DFT results

## MgCd4ZnS6 (Pm)
revTPSS results
remark: doubtful: it includes the strain energy of another functional's geometry
heat of formation: -0.72 eV/atom

## ZrV2O6H2 (P-3m1), two-dimensional (2D) nanosheet, layer number N = 1
PBE+D3(BJ) results
heat of formation: -1.91 eV/atom

## CsRbCd8As6 (P2/m)
PET-OMAD-S (machine-learned potential) results
heat of formation: -0.21 eV/atom

## W4Se7Te (Pm)
PBE results
remark: doubtful: it includes the strain energy of another functional's geometry
heat of formation: -0.47 eV/atom

## In4Sb3N (P-43m)
PBEsol results
heat of formation: 0.13 eV/atom

## Sb2Se3 (Pnma), two-dimensional (2D) nanosheet, layer number N = 1
PBE+D3(BJ) results
heat of formation: -0.13 eV/atom

## In5PAsSb3 (R3m)
PBEsol+D3(BJ) results
remark: doubtful: it includes the strain energy of another functional's geometry
heat of formation: -0.02 eV/atom

## In2AlGaO6 (R3)
PBEsol results
heat of formation: -1.98 eV/atom

## Ge2BiSbTe5 (Cm)
PBEsol results
remark: doubtful: it includes the strain energy of another functional's geometry
heat of formation: -0.07 eV/atom

## SnSTe (Pm)
PET-OMAD-S (machine-learned potential) results
remark: doubtful: it includes the strain energy of another functional's geometry
heat of formation: -0.23 eV/atom

## MoSeTe (P-6m2)
rSCAN results
remark: doubtful: it includes the strain energy of another functional's geometry
heat of formation: -0.51 eV/atom

## Sn5S3Se7 (Cm), two-dimensional (2D) nanosheet, layer number N = 1
PET-OMAD-S+D3(BJ) (machine-learned potential) results
heat of formation: -0.29 eV/atom

## oP10-FeB4
PBEsol results
heat of formation: -0.22 eV/atom

## Fe2SSe (P21/m), two-dimensional (2D) nanosheet, layer number N = 1
rVV10 results
remark: doubtful
heat of formation: -0.28 eV/atom

## C14 SrMg2 (P63/mmc)
PBE results
remark: doubtful: it includes the strain energy of another functional's geometry
heat of formation: -0.14 eV/atom
experiment: formation enthalpy -21.3 kJ/mol (Laves phase)

## CoNi2Cu3 (P3m1)
PBEsol results
heat of formation: 0.03 eV/atom

## HfSnO4 (Cmmm)
PBEsol results
remark: doubtful: it includes the strain energy of another functional's geometry
heat of formation: -2.63 eV/atom

## Cu3Ir (Pm-3m)
PBEsol results
heat of formation: 0.13 eV/atom

## Pt6Ge2Si (P-6)
r2SCAN results
remark: doubtful: it includes the strain energy of another functional's geometry
heat of formation: -0.45 eV/atom

## HgZnSSe (P3m1)
MACE-MPA-0 (machine-learned potential) results
heat of formation: -0.43 eV/atom

## Mg4Si3GeN8 (P1)
PET-OMat-S (machine-learned potential) results
heat of formation: -1.08 eV/atom

## CdBi2O6 (Pmn21)
MACE-MPA-0 (machine-learned potential) results
heat of formation: -0.96 eV/atom

## AuCuSn2 (P312)
PET-OMAD-S (machine-learned potential) results
heat of formation: -0.12 eV/atom

## CoNi6 (C2/m)
PET-OMat-S (machine-learned potential) results
heat of formation: 0.00 eV/atom